Computed values

monoclinic Ga2O3, Hf_Ga, octahedrally coordinated Ga site, q = +1, defect density 1e20 cm⁻³, without phonon-carrier scattering, orientation-averaged | r2SCAN + T-matrix and Boltzmann transport (remark: this method missed its lab check on dopants that give free carriers; the defect's scattering is probably a little low; probably a little high, from the phonon mesh) | lattice thermal conductivity reduction at 300 K 22 % | additional thermal resistivity at 300 K 15 m K/kW
α-Ge, Li_i, [defect] = 1×10²⁰ cm⁻³, q = +1, ignoring scattering from mobile carriers | HSE06 (partly with r2SCAN force constants) + T-matrix and Boltzmann transport (remark: the same calculation in r2SCAN missed its lab check on dopants that give free carriers) | lattice thermal conductivity reduction at 300 K 10 % | additional thermal resistivity at 300 K 1.7 m K/kW
wurtzite AlN (space group #186), La_Al, charge state 0, defect concentration 1×10²⁰ cm⁻³, orientational average | PBEsol (partly with r2SCAN force constants) + T-matrix and Boltzmann transport (remark: the same calculation in r2SCAN missed its lab check; from a small supercell, whose images affect the defect strongly) | lattice thermal conductivity reduction at 300 K 68 % | additional thermal resistivity at 300 K 6.9 m K/kW
C (space group #227), W_C, neutral defect with 2 unpaired electrons, concentration 1 × 10²⁰ cm⁻³ | HSE06 (partly with r2SCAN force constants) + T-matrix and Boltzmann transport (remark: the same calculation in r2SCAN missed its lab check; leaves out scattering by the defect's spin or reorientation; from a small supercell, whose images affect the defect strongly) | lattice thermal conductivity reduction at 300 K 84 % | additional thermal resistivity at 300 K 1.9 m K/kW
β-SiC, Sn_Si, N_defect = 1E+20 cm-3, zero defect charge | HSE06 (partly with r2SCAN force constants) + T-matrix and Boltzmann transport (remark: the same calculation in r2SCAN missed its lab check; may not be converged in the phonon mesh; from a small supercell, whose images affect the defect strongly) | lattice thermal conductivity reduction at 300 K 60 % | additional thermal resistivity at 300 K 2.8 m K/kW
diamond cubic Si (space group #227), Zn_i, net charge +1, 1 unpaired e⁻, 1E20 defects/cc, free-carrier scattering omitted | r2SCAN + T-matrix and Boltzmann transport (remark: this method missed its lab check on dopants that give free carriers; leaves out scattering by the defect's spin or reorientation) | lattice thermal conductivity reduction at 300 K 53 % | additional thermal resistivity at 300 K 6.9 m K/kW
BN (space group F-43m), Na on B's site, charge +1, 3 unpaired electrons, no free-carrier scattering, 1e20 defects/cm³ | HSE06 (partly with r2SCAN force constants) + T-matrix and Boltzmann transport (remark: the same calculation in r2SCAN missed its lab check on dopants that give free carriers; the defect's scattering is probably a little low; leaves out scattering by the defect's spin or reorientation; from a small supercell, whose images affect the defect strongly) | lattice thermal conductivity reduction at 300 K 60 % | additional thermal resistivity at 300 K 1.7 m K/kW
MgO (space group Fm-3m), vacancy on O's site, charge +2, no free-carrier scattering, 1e20 defects/cm³ | HSE06 (partly with r2SCAN force constants) + T-matrix and Boltzmann transport (remark: the same calculation in r2SCAN missed its lab check on dopants that give free carriers; the defect's scattering is probably a little low; a lower structure may have been missed; this charge state may not be the stable one) | lattice thermal conductivity reduction at 300 K 21 % | additional thermal resistivity at 300 K 4.8 m K/kW
cubic BAs (space group F-43m), O on As's site, charge +1, O relaxed off the site, no free-carrier scattering, 1e20 defects/cm³ | PBEsol (partly with r2SCAN force constants) + T-matrix and Boltzmann transport (remark: the same calculation in r2SCAN missed its lab check on dopants that give free carriers; from a small supercell, whose images affect the defect strongly) | lattice thermal conductivity reduction at 300 K 92 % | additional thermal resistivity at 300 K 9.7 m K/kW
zinc-blende GaAs, P_Ga, [defect] = 1×10²⁰ cm⁻³, q = +2, ignoring scattering from mobile carriers | r2SCAN + T-matrix and Boltzmann transport (remark: this method missed its lab check on dopants that give free carriers; the defect's scattering is probably a little low) | lattice thermal conductivity reduction at 300 K 24 % | additional thermal resistivity at 300 K 7.4 m K/kW
wurtzite GaN (space group #186), Cl_N, defect charge +2, conc. 1E20 cm-3, w/o free-carrier scattering, directional avg. | PBEsol (partly with r2SCAN force constants) + T-matrix and Boltzmann transport (remark: the same calculation in r2SCAN missed its lab check on dopants that give free carriers; the defect's scattering is probably a little low) | lattice thermal conductivity reduction at 300 K 49 % | additional thermal resistivity at 300 K 4.3 m K/kW
zinc-blende AlP (space group F-43m), interstitial Cu, charge +1, no free-carrier scattering, 1e20 defects/cm³ | r2SCAN + T-matrix and Boltzmann transport (remark: this method missed its lab check on dopants that give free carriers; the defect's scattering is probably a little low) | lattice thermal conductivity reduction at 300 K 55 % | additional thermal resistivity at 300 K 11 m K/kW
wurtzite BeO (space group #186), V_Be, defect charge -2, conc. 1E20 cm-3, w/o free-carrier scattering, directional avg. | HSE06 (partly with r2SCAN force constants) + T-matrix and Boltzmann transport (remark: the same calculation in r2SCAN missed its lab check on dopants that give free carriers; the defect's scattering is probably a little low; a lower structure may have been missed; this charge state may not be the stable one) | lattice thermal conductivity reduction at 300 K 50 % | additional thermal resistivity at 300 K 2.6 m K/kW
m-HfO2, Li_Hf, defect charge -3, conc. 1E20 cm-3, w/o free-carrier scattering, directional avg. | HSE06 (partly with r2SCAN force constants) + T-matrix and Boltzmann transport (remark: the same calculation in r2SCAN missed its lab check on dopants that give free carriers; the defect's scattering is probably a little low; the host's anharmonic force constants fit less well than usual; rough, as an atom is too loosely held to be harmonic) | lattice thermal conductivity reduction at 300 K 29 % | additional thermal resistivity at 300 K 31 m K/kW
tetragonal rutile SnO2, vanadium on the Sn site, defect charge +1, conc. 1E20 cm-3, w/o free-carrier scattering, directional avg. | PBEsol (partly with r2SCAN force constants) + T-matrix and Boltzmann transport (remark: the same calculation in r2SCAN missed its lab check on dopants that give free carriers; the defect's scattering is probably a little low; the change in the bonds probably reaches beyond the atoms calculated) | lattice thermal conductivity reduction at 300 K 23 % | additional thermal resistivity at 300 K 7.8 m K/kW
c-In2O3, S_O, N_defect = 1E+20 cm-3, zero defect charge | r2SCAN + T-matrix and Boltzmann transport (remark: this method missed its lab check) | lattice thermal conductivity reduction at 300 K 10 % | additional thermal resistivity at 300 K 8.3 m K/kW
beta-Si3N4 (space group #176), Zn_Si, defect charge -2, conc. 1E20 cm-3, w/o free-carrier scattering, directional avg. | HSE06 (partly with r2SCAN force constants) + T-matrix and Boltzmann transport (remark: the same calculation in r2SCAN missed its lab check on dopants that give free carriers; the defect's scattering is probably a little low; may not be converged in the phonon mesh; this method makes the pure crystal's conductivity far too high; a defect's relative effect may be much too large) | lattice thermal conductivity reduction at 300 K 62 %
monoclinic ZrO2 (space group P21/c), As on Zr's site, charge -1, no free-carrier scattering, 1e20 defects/cm³, averaged over directions | PBEsol (partly with r2SCAN force constants) + T-matrix and Boltzmann transport (remark: the same calculation in r2SCAN missed its lab check on dopants that give free carriers; the defect's scattering is probably a little low; the host's anharmonic force constants fit less well than usual) | lattice thermal conductivity reduction at 300 K 8.4 % | additional thermal resistivity at 300 K 8.6 m K/kW
ZB InP, Sn_In, [defect] = 1×10²⁰ cm⁻³, q = +1, ignoring scattering from mobile carriers | PBEsol (partly with r2SCAN force constants) + T-matrix and Boltzmann transport (remark: the same calculation in r2SCAN missed its lab check on dopants that give free carriers; the defect's scattering is probably a little low) | lattice thermal conductivity reduction at 300 K 17 % | additional thermal resistivity at 300 K 4.1 m K/kW
zinc-blende Ge0.5Si0.5, Ni_i, ordered host, 1×10²⁰ defects per cm³ in charge state 0 | HSE06 (partly with r2SCAN force constants) + T-matrix and Boltzmann transport (remark: the same calculation in r2SCAN missed its lab check; the real, disordered material conducts heat much less well; rough, as an atom is too loosely held to be harmonic) | lattice thermal conductivity reduction at 300 K 56 % | additional thermal resistivity at 300 K 9.4 m K/kW
GaInZnO4 (space group #160), Ti_Zn, modeled as ordered, 1 x 10^20 defects per cm^3 of charge +2, ignoring phonon scattering by free carriers, mean over all directions | PBEsol (partly with r2SCAN force constants) + T-matrix and Boltzmann transport (remark: the same calculation in r2SCAN missed its lab check on dopants that give free carriers; the defect's scattering is probably a little low; the real, disordered material conducts heat much less well; probably a little high, from the phonon mesh) | lattice thermal conductivity reduction at 300 K 13 % | additional thermal resistivity at 300 K 6.3 m K/kW
α-Al2O3, Au_Al, defect charge +2, conc. 1E20 cm-3, w/o free-carrier scattering, directional avg. | HSE06 (partly with r2SCAN force constants) + T-matrix and Boltzmann transport (remark: the same calculation in r2SCAN missed its lab check on dopants that give free carriers; the defect's scattering is probably a little low; may not be converged in the phonon mesh) | lattice thermal conductivity reduction at 300 K 36 % | additional thermal resistivity at 300 K 15 m K/kW
zinc-blende BP (space group F-43m), S on P's site, charge +1, no free-carrier scattering, 1e20 defects/cm³ | PBEsol (partly with r2SCAN force constants) + T-matrix and Boltzmann transport (remark: the same calculation in r2SCAN missed its lab check on dopants that give free carriers) | lattice thermal conductivity reduction at 300 K 4.0 % | additional thermal resistivity at 300 K 0.084 m K/kW
zinc-blende AlAs, C_Al, [defect] = 1×10²⁰ cm⁻³, q = +1, ignoring scattering from mobile carriers | PBEsol (partly with r2SCAN force constants) + T-matrix and Boltzmann transport (remark: the same calculation in r2SCAN missed its lab check on dopants that give free carriers; the defect's scattering is probably a little low) | lattice thermal conductivity reduction at 300 K 44 % | additional thermal resistivity at 300 K 11 m K/kW